First-principles data

low-density amorphous InGaZnO$_{4}$ (5.53 g/cm³), O atom (bonded to 3 In at 2.04 to 2.11 Å), defect-free, melt-quenched sample 2 by r2SCAN with semicore states (remark: such values missed their lab check; a learned potential made the glass) → quadrupole coupling C_Q of ¹⁷O 5.08 MHz
dried amorphous SiO2, with strained, exposed Si and 1.4 free OH per nm², O atom (in CH3O3S; bonded to S; one of 2 alike) of reacted MeSO3H (split into CH3O3S (on Si) and H (on O)), coverage 0.69 per nm² by HSE06 ΔSCF on r2SCAN+rVV10 geometries (remark: its lab check passed, but had no case like this; one small patch, and a learned potential made the glass; the surface is metastable, as it has a lower form; other products may be lower) → core-level O 1s binding energy (from the vacuum level of the adsorbate-free surface, calibrated to one measured line) 538.32 eV, core-level O 1s binding-energy shift (relative to the substrate's own line) 0.16 eV